Simulation summary

r²SCAN+D4 run on Cd6HgSeTe6 (R3m), antimony incorporated on the tellurium sublattice (site 4 of 6), sublattice concentration 1/18 (remark: doubtful) finished: net spin magnetic moment per cell = 0.447 μB, maximum site-projected spin moment = 0.074 μB
DFT-PBEsol run on SrLaAgS2Te (Cmcm), neutral sulfur-on-silver antisite defect, supercell of 36 atoms (remark: doubtful) finished: net spin magnetic moment per cell = 0.330 μB, maximum site-projected spin moment = 0.064 μB
DFT-PBEsol run on H8CdCuO4Cl4 (P-1), neutral Cd interstitial, 36-atom cell finished: net spin magnetic moment per cell = 0.000 μB, maximum site-projected spin moment = 0.000 μB
r²SCAN-L run on TiGeO4 (I4_1md), neutral missing titanium atom, supercell of 48 atoms (remark: doubtful) finished: net spin magnetic moment per cell = 2.08 μB
DFT-HSE06 run on trimanganese dinitride (Mn3N2) (I4/mmm), sulfur incorporated on the nitrogen sublattice, sublattice concentration 1/10 (remark: not the ground state) finished: net spin magnetic moment per cell = 46.3 μB, maximum site-projected spin moment = 3.306 μB
PBEsol+U run on Sr3HfFe2O9 (P-3m1), ruthenium incorporated on the iron sublattice, sublattice concentration 1/6 finished: net spin magnetic moment per cell = 24 μB
PBEsol+SOC run on α-Si3N4 (P31c), Mg substituting for Si (site 1 of 2), 1 in 12 finished: net spin magnetic moment per cell = 1.93 μB, maximum site-projected spin moment = 0.388 μB, largest magnitude of the atomic orbital moment μL = 0.000 μB
DFT-r2SCAN run on NiFe (P6_3/mmc), platinum incorporated on the nickel sublattice, sublattice concentration 1/18 (remark: doubtful) finished: net spin magnetic moment per cell = 63.2 μB
r²SCAN+rVV10 run on Mn2Sn3O8 (C2/m), nitrogen incorporated on the oxygen sublattice (next to 3 Sn), sublattice concentration 1/16 finished: net spin magnetic moment per cell = 19 μB, maximum site-projected spin moment = 4.241 μB
r²SCAN+rVV10 run on wurtzite indium monophosphide (P6_3mc), manganese incorporated on the indium sublattice, sublattice concentration 1/18 finished: net spin magnetic moment per cell = 4 μB, maximum site-projected spin moment = 3.970 μB
r²SCAN+rVV10 run on MgZn3Se4 (P-43m), neutral Zn vacancy, 32-atom cell (remark: doubtful: the moment doesn't fit the electron count, so bands are partly filled on this k-mesh) finished: net spin magnetic moment per cell = 0.918 μB, maximum site-projected spin moment = 0.119 μB
DFT-r2SCAN run on Sc2InF7 (Cmmm), neutral missing fluorine atom (site 1 of 3), supercell of 30 atoms finished: net spin magnetic moment per cell = 1 μB, maximum site-projected spin moment = 0.144 μB
r²SCAN+D3(BJ)-ATM run on AgTeO3 (P2_1/m), arsenic incorporated on the tellurium sublattice (6-fold site), sublattice concentration 1/8 finished: net spin magnetic moment per cell = 0.999 μB, maximum site-projected spin moment = 0.182 μB
DFT-HSE06 run on TaMo3Se6Te2 (P3m1), Cl substituting for Se (site 1 of 6), 1 in 18 (remark: doubtful) finished: net spin magnetic moment per cell = 3.519 μB
r²SCAN+rVV10 run on 2H-gallium monophosphide, titanium incorporated on the gallium sublattice, sublattice concentration 1/18 finished: net spin magnetic moment per cell = 1 μB, maximum site-projected spin moment = 0.726 μB
DFT-PBEsol run on Ga2B3N5 (Cm), zinc incorporated on the gallium sublattice (site 1 of 2), sublattice concentration 1/6 (remark: doubtful) finished: net spin magnetic moment per cell = 0.330 μB, maximum site-projected spin moment = 0.060 μB